Calculations on Cs2 Dy1 Lu1 S4 (P-3m1) with r2SCAN+rVV10 shifted to the HSE06 gap yield a RI (long-wavelength limit) of 2.19, a clamped-ion dielectric permittivity ε(∞) of 4.80, a real part of the complex refractive index at 589 nm of 2.29, a long-wavelength birefringence of 0.047, a birefringence (λ = 589 nm) of 0.058 and a constringence of 17.
Calculations on Ni1 Pd1 Sc4 (F-43m) with DFT (r2SCAN) yield a real part of the dielectric constant at a wavelength of 633 nm of 2.9 and an absorptive part ε2 of the complex permittivity for 633 nm light of 21.